First-principles data

Crystal; Symmetry; Functional; Formation energy per atom [eV/atom]
BaTiSe3 (barium titanium selenide); Pm-3m; TM; -1.52
Fe2TlS2; I4/mmm; AM05; -0.45